First-principles data

We ran DFT-HSE06 on Cu2HgSiS4 (#121) (external pressure of 2 GPa) and found that its theoretical band gap is 1.7 eV.
We ran LAK on In2Ge5 (#166) (remark: doubtful) and found that its density of states within about 0.2 eV of the Fermi level is 0.423 states/eV per atom.
When BaRhIrSn2 (I-4m2) is calculated with DFT-HSE06, the elastic constant C33 is 81.15 GPa, the elastic constant C44 is 47.95 GPa, the Poisson's ratio (Hill average) is 0.244, the longitudinal speed of sound in a polycrystal is 3.735 km/s, the transverse speed of sound in a polycrystal is 2.173 km/s and the elastic Debye temperature is 249.2 K.
We ran r2SCAN+rVV10 on Zr2Nb2Cr6CoNi (#10) and found that its volume is 14 Å³/atom.
We ran v2-sregTM on CaNi4In2Sn (#166) and found that its density of states within about 0.2 eV of the Fermi level is 0.518 states/eV per atom.
We ran DFT-PBEsol on VSn2 (#140) and found that its formation energy is -0.1 eV/atom.
When ordered Sr0.5Ca0.5As2 (#12) is calculated with DFT-HSE06, the theoretical band gap is 0.0 eV.
We ran DFT-PBEsol on sodium aluminum fluoride (#139) (external pressure of 5 GPa) and found that its electron effective mass is 0.60 m_e.
Experiment gives unstrained InSe (hexagonal layered) a smallest direct gap of 1.4 eV. When indium monoselenide (#139) (+0.5% (001) biaxial strain) is calculated with DFT-HSE06 (remark: doubtful), the theoretical smallest direct gap is 1.571 eV.
When zinc blende ZnPo is calculated with DFT-PBEsol, the longitudinal speed of sound in a polycrystal is 3.031 km/s, the transverse speed of sound in a polycrystal is 1.593 km/s and the elastic Debye temperature is 168.9 K.
When ordered Hg0.25Zn0.75S0.75Te0.25 (#160) (lattice fixed to that of PbZn3S3Te) is calculated with DFT (LDA), the density of states within about 0.2 eV of the Fermi level is 0.204 states/eV per atom.
We ran DFT-PBEsol on ordered MgGeP1.5As0.5 (#5) (remark: doubtful) and found that its mean electronic relative permittivity is 10.29 and its long-wavelength refractive index (mean over directions) is 3.208.